{"formula": "ZnBe15Se8S8", "sg": "Fmm2, No. 42", "xc": "r2SCANh", "computed band gap [eV]": 3.48}
{"formula": "Zn3Al2Te6 (zinc aluminum telluride)", "sg": "R3, No. 146", "xc": "HSE06 hybrid DFT", "computed band gap [eV]": 2.52}
{"formula": "Cu-Ag-Zn compound CuAgZn2", "sg": "P4/mmm, No. 123", "xc": "r2SCAN meta-GGA", "computed band gap [eV]": 0.00}
{"formula": "ordered Mg0.25Hg0.75Se", "sg": "P-43m, No. 215", "xc": "HSE06 hybrid DFT", "computed band gap [eV]": 0.77}
{"formula": "La7Nb24VO72 (lanthanum niobium vanadium oxide)", "sg": "P1, No. 1", "xc": "HSE06 hybrid DFT", "computed band gap [eV]": 2.56}
{"formula": "Ge15RuTe8Se8", "sg": "P1", "xc": "HSE06 hybrid DFT", "computed band gap [eV]": 0.76}
{"formula": "NbCoSi (niobium cobalt silicide)", "sg": "Pnma, No. 62", "xc": "r2SCAN meta-GGA", "computed band gap [eV]": 0.00}
{"formula": "Cu16NbP15N32", "sg": "I-4, No. 82", "xc": "r2SCANh", "computed band gap [eV]": 2.43}
{"formula": "CaPbTe2 (calcium lead telluride)", "sg": "R-3m, No. 166", "xc": "HSE06 with spin-orbit coupling", "computed band gap [eV]": 1.15}
{"formula": "monoclinic lithium manganese(III) oxide", "sg": "C2/m, No. 12", "xc": "HSE06 hybrid DFT", "computed band gap [eV]": 3.70}
{"formula": "Zn2GeTe4", "sg": "I-42m", "xc": "r2SCAN+rVV10", "computed band gap [eV]": 0.71}
{"formula": "Tm5Rh4Si10 (thulium rhodium silicide)", "sg": "P4/mbm, No. 127", "xc": "r2SCAN meta-GGA", "remark": "4f levels left out", "computed band gap [eV]": 0.00}